compound & space group & system & functional & frequency ω at which the normalized cumulative κ$_{L}$ of 100 nm grains reaches 50% [cm⁻¹] & frequency ω at which the normalized cumulative κ$_{L}$ of 100 nm grains reaches 90% [cm⁻¹] \\
\hline
BiCdO$_{3}$ & R3 & temp. 300 K & DFT (r2SCAN) & 47 & 144 \\
Sr$_{6}$Cr$_{9}$O$_{2}$S$_{22}$ & R-3 & temp. 600 K & DFT (r2SCAN) & 38 & 125 \\
Ga$_{2}$CrSbO$_{8}$ & Cmmm & temp. 300 K & r²SCAN+U & 135 & 272 \\
perovskite KCuF3 & I4/mcm & at 300 K & DFT (r2SCAN) & 82 & 315 \\
Mg$_{2}$ZnSeS$_{2}$ & Cmc2$_{1}$ & temp. 600 K & DFT (r2SCAN) & 62 & 163 \\
CrSbS3 & Pnma & at 600 K & r²SCAN+rVV10 & 86 & 189 \\
Gd$_{4}$Si$_{3}$S$_{12}$ & R3c & temp. 600 K & DFT (r2SCAN) & 41 & 138 \\
double perovskite Sr$_{2}$ScSbO$_{6}$ & P2$_{1}$/c & temp. 600 K & DFT (r2SCAN) & 81 & 378 \\
KAu(IO3)4 & P1 & at 300 K & DFT (r2SCAN) & 31 & 182 \\
CuZn$_{2}$AlS$_{4}$ & I-42m & temp. 600 K & DFT (r2SCAN) & 52 & 102 \\
NaLi$_{2}$LaP$_{2}$ & P-3m1 & temp. 300 K & DFT (r2SCAN) & 68 & 208 \\
Hf$_{3}$O$_{3}$N$_{2}$ & Cm & temp. 600 K & DFT (r2SCAN) & 75 & 204 \\
TlSbP$_{2}$S$_{6}$ & P2$_{1}$ & temp. 300 K & r²SCAN+rVV10 & 23 & 68 \\
alpha-niobium oxyphosphate & - & temp. 300 K & DFT (r2SCAN) & 120 & 415 \\
Sr$_{3}$EuCl$_{8}$ & I4/mmm & temp. 300 K & r²SCAN+rVV10 & 72 & 166 \\
AlPSe$_{4}$ & I222 & temp. 300 K & r²SCAN+rVV10 & 81 & 188 \\
K2MgF4 & I4/mmm & at 300 K & DFT (r2SCAN) & 100 & 377 \\
BaNd$_{2}$CuO$_{5}$ & P4/mbm & temp. 600 K & DFT (r2SCAN) & 76 & 372 \\
MnSc$_{2}$S$_{4}$ & C2/m & temp. 600 K & DFT (r2SCAN) & 77 & 260 \\
CaBi2SnO8 & Cmmm & at 600 K & DFT (r2SCAN) & 73 & 207 \\
SrTeS3 & Pna21 & at 300 K & r²SCAN+rVV10 & 35 & 232 \\
MgZnO$_{2}$ & R-3m & temp. 600 K & DFT (r2SCAN) & 168 & 397 \\
Ca$_{2}$CuRuO$_{6}$ & P2$_{1}$/c & temp. 600 K & DFT (r2SCAN) & 85 & 233 \\
HoSF & P4/nmm & temp. 600 K & DFT (r2SCAN) & 78 & 256 \\
Ca$_{2}$Ru$_{2}$O$_{7}$ & Ima2 & temp. 300 K & DFT (r2SCAN) & 71 & 331 \\
Ba2AlH7 & C2/c & at 300 K & DFT (r2SCAN) & 49 & 95 \\
Ir$_{4}$Si$_{5}$ & P2$_{1}$/m & temp. 300 K & DFT (r2SCAN) & 77 & 146 \\
RbInS2 & I4/mcm & at 300 K & r²SCAN+rVV10 & 53 & 140 \\
NiGa$_{2}$Cl$_{8}$ & C2/c & temp. 300 K & r²SCAN+U+rVV10 & 35 & 117 \\
β-NiUO$_{4}$ & - & temp. 300 K & r²SCAN+U & 85 & 380 \\
Na$_{2}$MoO$_{3}$(SeO$_{3}$) & P2$_{1}$3 & temp. 300 K & DFT (r2SCAN) & 41 & 114 \\
Cr$_{4}$Se$_{3}$S$_{3}$ & R3 & temp. 600 K & DFT (r2SCAN) & 73 & 139 \\